{"compound": "VBa₂O₄(0 0 1) surface", "space_group": "I4/mmm", "system": "13.3 Å film", "method": "DFT (LDA)", "total magnetic moment per atom [μB/atom]": 0.1}
{"compound": "Ni₃GeSi(112̄0) surface", "space_group": "P6̄m2", "system": "11.4 Å film", "method": "DFT-PBEsol", "work function Φ [eV]": 5.0}